According to DFT-PBEsol, monoclinic Cu7Zn (P2/m, no. 10) (uniaxial [100] strain of -2%) has a lattice constant a of 4.301 Å, a lattice constant b of 2.571 Å, a lattice constant c of 8.468 Å, a density of 9.225 g/cm³, a mean distance to the nearest neighbour of 2.502 Å and a shortest distance from Zn to its first shell of neighbours of 2.505 Å.

At the DFT-PBEsol level, CuPt-ordered GaAlAs2 (R3m) (-1.5% uniaxial strain along [0001]) shows a lattice constant a of 4.036 Å, a lattice constant c of 19.40 Å, a density of 4.489 g/cm³, a mean distance to the nearest neighbour of 2.446 Å, a shortest distance from As to its first shell of neighbours of 2.442 Å and a longest distance from As to its first shell of neighbours of 2.464 Å.